{"formula": "monoclinic PtPd3Ge2Si2", "sg": "Pm", "xc": "WC", "remark": "doubtful: it includes the strain energy of another functional's geometry", "enthalpy of formation [eV per atom]": -0.56}
{"formula": "tetragonal sodium silver palladium hydride NaAgPdH4", "sg": "I-4m2", "xc": "r²SCAN", "harmonic average of the effective mass of holes over crystal directions [mₑ]": 0.857}
{"formula": "Sn2GeSi3N8", "sg": "Pm", "xc": "PET-OMAD-S (machine-learned potential)", "bulk modulus B [GPa]": 135}
{"formula": "InN (indium(III) nitride)", "case": "(11-20)-oriented film, with a thickness of about 7 Å", "xc": "PBE0@PBE", "calculated Eg (direct) [eV]": 1.776}
{"formula": "cubic Hg4Te3S", "sg": "P-43m", "xc": "PET-OMat-S+D3(BJ) (machine-learned potential)", "enthalpy of formation [eV per atom]": -0.10}
{"formula": "cubic palladium diselenide", "case": "Bi dopant on a Se site (Bi_Se), x_Bi = 12.5%", "xc": "TPSS", "density of electronic states g(E) within roughly 0.4 eV on either side of the Fermi level [states/eV per atom]": 0.565}
{"formula": "trigonal Zn6S2Se3Te", "sg": "P3m1", "case": "neutral Se on the S site (Se_S) (site 2 of 2), supercell of 36 atoms", "xc": "HSE06@PBE", "remark": "doubtful", "calculated largest energy gap near the Fermi level [eV]": 1.264}
{"formula": "Sn3SSe5", "case": "nanosheet", "xc": "r²SCAN", "remark": "doubtful", "E_vac − E_CBM [eV]": 5.18}
{"formula": "hcp elemental silver", "xc": "rSCAN", "density of electronic states g(E) within roughly 0.2 eV on either side of the Fermi level [states/eV per atom]": 0.279}
{"formula": "Co2PtNi2", "sg": "R3m", "case": "(11-20) surface, 3.9 Å film", "xc": "GGA-PBEsol", "magnetic moment [μ_B/atom]": 1.12}
{"formula": "Co2NiSi6", "sg": "P-3m1", "case": "neutral Co-on-Ni antisite, 36-atom cell", "xc": "GGA-PBEsol", "remark": "doubtful", "density of electronic states g(E) within roughly 0.4 eV on either side of the Fermi level [states/eV per atom]": 0.252}
{"formula": "LiB2C4", "sg": "Amm2", "xc": "PET-OMAD-S (machine-learned potential)", "remark": "without LO-TO splitting", "top zone-centre optical mode [cm^-1]": 1251}
{"formula": "monoclinic NiRhAs2Se6", "sg": "C2", "xc": "GGA-PBE", "remark": "doubtful: it includes the strain energy of another functional's geometry", "enthalpy of formation [eV per atom]": -0.18}
{"formula": "SnSi5", "sg": "I-4m2", "xc": "HSE06@PBE", "calculated Eg (direct) [eV]": 0.854}
{"formula": "Ta2BP", "sg": "R-3m", "xc": "SevenNet-l3i5 (machine-learned potential)", "atomic volume [Å^3/atom]": 14.2}
{"formula": "monoclinic molybdenum cobalt tin silicide Mo3Co3Sn2Si2", "sg": "Pm", "xc": "r²SCAN", "atomic volume [Å^3/atom]": 15.2}
{"formula": "orthorhombic yttrium orthochromite(1 0 0) surface", "case": "11.2 Å thick", "xc": "DFT-LDA", "remark": "not the ground state", "calculated Eg [eV]": 0.37}
{"formula": "TaMoSe4", "case": "sheet", "xc": "GGA-PBE", "remark": "doubtful", "density of electronic states g(E) within roughly 0.4 eV on either side of the Fermi level [states/eV per atom]": 0.515}
{"formula": "CsCl-type AuMg(1 1 0) surface", "case": "13.8 Å thick", "xc": "GGA-PBEsol", "E_surf [J/m2]": 0.97}
{"formula": "rhombohedral GdGaO3 (gadolinium orthogallate)", "sg": "R3c", "xc": "DFT-LDA", "atomic volume [Å^3/atom]": 10.9}
{"formula": "monoclinic Ag3O4 (trisilver tetroxide)", "sg": "P21/c", "case": "(0 1 0)-oriented surface, 4.6 Å thick", "xc": "GGA-PBEsol", "WF [eV]": 6.35}
{"formula": "tetragonal bismuth niobium vanadium oxide Bi2NbVO8", "sg": "I-4m2", "xc": "GGA-PBEsol", "relative permittivity εr (electronic contribution, averaged over directions)": 5.515, "zero-frequency electronic refractive index (directional average)": 2.348, "ne − no": 0.303}
{"formula": "triclinic Si (elemental silicon)", "sg": "P-1", "case": "neutral interstitial Li atom (Li_i), 32-atom supercell, referenced to the pure elements", "xc": "GGA-PBE", "remark": "doubtful: it includes the strain energy of another functional's geometry", "formation energy [eV]": -0.06}
{"formula": "rhombohedral hafnium niobium oxide HfNb3O8", "sg": "R-3m", "case": "neutral missing Nb atom (v_Nb) (site 2 of 2), supercell of 36 atoms", "xc": "RPBE", "remark": "doubtful: the average over energy may be far from the value at the Fermi level itself, and can even change the other way", "density of electronic states g(E) within roughly 0.4 eV on either side of the Fermi level [states/eV per atom]": 0.422}